Crystal  Case  Functional  Remark  Result
amorphous SiO2 with 4.1 OH per nm²  reaction MoOF4 → MoOF3* + F* at a full inhibitor layer of bis(dimethylamino)dimethylsilane (bound by SiMe2(NMe2)2 + H* → SiC4H12N* + C2H7N; 2.1 per nm²), 1.45 nm² cell, gas at 10 Pa  transition-state theory on r²SCAN+rVV10  not checked against measurements; a product has no bond to the surface, and might desorb; from a constrained structure, not a true saddle; one patch of a glass that a learned potential made; the product can fall back, so it assumes a further step that takes 1 s; the slab has a lower form; with estimated vibrations  log10 of the site-normalised net rate (s⁻¹) at 250 °C, parallel reactions not considered -7.0; log10 of the site-normalised net rate (s⁻¹) at 400 °C, parallel reactions not considered -8.3; log10 of the site-normalised net rate (s⁻¹) at 550 °C, parallel reactions not considered -9.3
amorphous TiO₂ film surface with an areal OH density of 4.1/nm²  reaction O-H* + MoO2Cl2 → O-MoO2Cl* + HCl at a full inhibitor layer of butanethiol (bound by BuSH + OH* → C4H9S* + H2O; 2.7 per nm²), 1.46 nm² periodic slab, gas held at 10 Pa  transition-state theory on r²SCAN+rVV10  not checked against measurements; an unconfirmed saddle; one patch of a glass that a learned potential made; other bonds change too; the separated products may be too high; with estimated vibrations  log10 of the site-normalised net rate (s⁻¹) at 250 °C, parallel reactions not considered 4.2; log10 of the site-normalised net rate (s⁻¹) at 400 °C, parallel reactions not considered 3.6; log10 of the site-normalised net rate (s⁻¹) at 550 °C, parallel reactions not considered 3.0
bare Cu(111)  reaction NMe3 → C3H8N* + H* (by C-H scission; NMe3 = trimethylamine), 0.88 nm² cell, gas at 10 Pa  transition-state theory on optB88-vdW//r²SCAN+rVV10  r2SCAN+rVV10 missed its lab check on sticking probabilities; assumes that the H is carried off  log10 of the site-normalised net rate (s⁻¹) at 150 °C, parallel reactions not considered -1.4; log10 of the site-normalised net rate (s⁻¹) at 250 °C, parallel reactions not considered -0.9; log10 of the site-normalised net rate (s⁻¹) at 350 °C, parallel reactions not considered -0.6; log10 of the site-normalised net rate (s⁻¹) at 450 °C, parallel reactions not considered -0.3
amorphous Si3N4 with 4.3 NH2 and 4.3 NH per nm², carrying the product of N-H* + MoF6 → N-MoF5* + HF  reaction MoF5* + H2 → MoHF4* + HF, 1.16 nm² cell, gas at 10 Pa  transition-state theory on rev-vdW-DF2//r²SCAN+rVV10  not checked against measurements; its edge-sharing tetrahedra may be unusually reactive; one patch of a glass that a learned potential made; the precursor's own reaction is doubtful; the saddle may be that of another motion; the slab has a lower form  log10 of the site-normalised net rate (s⁻¹) at 150 °C, parallel reactions not considered -13.1; log10 of the site-normalised net rate (s⁻¹) at 250 °C, parallel reactions not considered -9.6; log10 of the site-normalised net rate (s⁻¹) at 350 °C, parallel reactions not considered -7.3; log10 of the site-normalised net rate (s⁻¹) at 450 °C, parallel reactions not considered -5.7
bare (110) face of molybdenum  reaction Ru(EtCp)2 → Ru(EtCp)* + EtCp* (Ru(EtCp)2 = bis(ethylcyclopentadienyl)ruthenium), 1.12 nm² periodic slab, gas held at 10 Pa  transition-state theory on rev-vdW-DF2//r²SCAN+rVV10  this method missed its lab check on sticking probabilities; a higher saddle may lie on the way; crowded by its periodic images; the adsorbed molecule has a nearly broken bond; with estimated vibrations  log10 of the site-normalised net rate (s⁻¹) at 150 °C, parallel reactions not considered 3.2; log10 of the site-normalised net rate (s⁻¹) at 250 °C, parallel reactions not considered 4.1; log10 of the site-normalised net rate (s⁻¹) at 350 °C, parallel reactions not considered 4.1; log10 of the site-normalised net rate (s⁻¹) at 450 °C, parallel reactions not considered 4.1
Cu2O(100) with 5.6 bridging OH per nm² (a model of copper's native oxide)  reaction O-H* + Hf(NMe2)4 → O-Hf(NMe2)3* + HNMe2 (Hf(NMe2)4 = tetrakis(dimethylamido)hafnium) at a full inhibitor layer of acetylacetone (enol) (bound by Hacac + OH* → C5H7O2* + H2O; 2.8 per nm²), 1.43 nm² cell, gas at 10 Pa  transition-state theory on HSE06-D3(BJ)//r²SCAN+rVV10  not checked against measurements; with estimated vibrations  log10 of the site-normalised net rate (s⁻¹) at 150 °C, parallel reactions not considered -28.4; log10 of the site-normalised net rate (s⁻¹) at 250 °C, parallel reactions not considered -24.0; log10 of the site-normalised net rate (s⁻¹) at 350 °C, parallel reactions not considered -21.0
amorphous Al₂O₃ film surface with an areal OH density of 7.2/nm²  reaction C8H17S* → C8H16 + SH* at a full inhibitor layer of 1-octanethiol (bound by OctSH + OH* → C8H17S* + H2O; 4.5 per nm²), supercell area of 1.11 nm²  transition-state theory on ωB97M-V//r²SCAN+rVV10  r2SCAN+rVV10 missed its lab check on layers' densities and losses; one patch of a glass that a learned potential made; the loss may only thin the layer; the slab has a lower form; with estimated vibrations  log10 of the site-normalised net rate (s⁻¹) at 150 °C, parallel reactions not considered -12.8; log10 of the site-normalised net rate (s⁻¹) at 250 °C, parallel reactions not considered -7.8; log10 of the site-normalised net rate (s⁻¹) at 350 °C, parallel reactions not considered -4.3; log10 of the site-normalised net rate (s⁻¹) at 450 °C, parallel reactions not considered -1.8
bare (0001) face of ruthenium  reaction Hf(NMe2)4 → Hf(NMe2)3* + NMe2* (Hf(NMe2)4 = tetrakis(dimethylamido)hafnium) at a full inhibitor layer of C6H6 (bound by C6H6 → C6H6*; 2.5 per nm²), 1.57 nm² periodic slab, gas held at 10 Pa  transition-state theory on r²SCAN+rVV10  not checked against measurements; from a constrained structure, not a true saddle; includes a rearrangement of the surface; the inhibitors move aside, over an unknown barrier; the product can fall back, so it assumes a further step that takes 1 s; with estimated vibrations  log10 of the site-normalised net rate (s⁻¹) at 150 °C, parallel reactions not considered -24.6; log10 of the site-normalised net rate (s⁻¹) at 250 °C, parallel reactions not considered -23.7; log10 of the site-normalised net rate (s⁻¹) at 350 °C, parallel reactions not considered -23.1
bare TiN(100)  reaction [C4H10O3P]* + Ru(tmm)(CO)3 → [C4H10O3P]Ru(tmm)(CO)2* + CO (Ru(tmm)(CO)3 = tricarbonyl(trimethylenemethane)ruthenium) at a full inhibitor layer of butylphosphonic acid (bound by BuPO3H2 → PC4H10O3* + ½ H2; 5.6 per nm²), 1.78 nm² cell, gas at 10 Pa  transition-state theory on r²SCAN+rVV10  not checked against measurements; from a constrained structure, not a true saddle; its electronic state is in doubt; the final products' energy is unknown; with estimated vibrations  log10 of the site-normalised net rate (s⁻¹) at 150 °C, parallel reactions not considered -108.1; log10 of the site-normalised net rate (s⁻¹) at 250 °C, parallel reactions not considered -87.9; log10 of the site-normalised net rate (s⁻¹) at 350 °C, parallel reactions not considered -74.1
amorphous HfO₂ film surface with an areal OH density of 6.7/nm²  reaction O-H* + GaMe3 → O-GaMe2* + CH4 (GaMe3 = trimethylgallium), 1.19 nm² periodic slab, gas held at 10 Pa  transition-state theory on HSE06-D3(BJ)//r²SCAN+rVV10  r2SCAN+rVV10 missed its lab check on sticking probabilities; one patch of a glass that a learned potential made  log10 of the site-normalised net rate (s⁻¹) at 150 °C, parallel reactions not considered 4.3; log10 of the site-normalised net rate (s⁻¹) at 250 °C, parallel reactions not considered 3.9; log10 of the site-normalised net rate (s⁻¹) at 350 °C, parallel reactions not considered 3.1; log10 of the site-normalised net rate (s⁻¹) at 450 °C, parallel reactions not considered 2.5
Si(100)-(2×1), with one OH and one H on each dimer, and every OH on the same side of the row  reaction O-[C3H9Si]* + MoO2Cl2 → O-MoOCl2(O[C3H9Si])* at a full inhibitor layer of (dimethylamino)trimethylsilane (bound by SiMe3(NMe2) + H* → SiC3H9* + C2H7N; 3.4 per nm²), 1.18 nm² cell, gas at 10 Pa  transition-state theory on r²SCAN+rVV10  not checked against measurements; the product can fall back, so it assumes a further step that takes 1 s; with estimated vibrations  log10 of the site-normalised net rate (s⁻¹) at 250 °C, parallel reactions not considered -20.4; log10 of the site-normalised net rate (s⁻¹) at 400 °C, parallel reactions not considered -17.3; log10 of the site-normalised net rate (s⁻¹) at 550 °C, parallel reactions not considered -16.7
amorphous Ta₂O₅ film surface with an areal OH density of 4.7/nm²  reaction O-H* + HfCl4 → O-HfCl3* + HCl at a full inhibitor layer of trimethoxy(propyl)silane (bound by Si(nPr)(OMe)3 + H* → SiC5H13O2* + CH4O; 1.6 per nm²), less one molecule per cell,, 1.27 nm² periodic slab, gas held at 10 Pa  transition-state theory on r²SCAN+rVV10  not checked against measurements; one patch of a glass that a learned potential made; the slab has a lower form; with estimated vibrations  log10 of the site-normalised net rate (s⁻¹) at 150 °C, parallel reactions not considered 4.1; log10 of the site-normalised net rate (s⁻¹) at 250 °C, parallel reactions not considered 4.1; log10 of the site-normalised net rate (s⁻¹) at 350 °C, parallel reactions not considered 4.1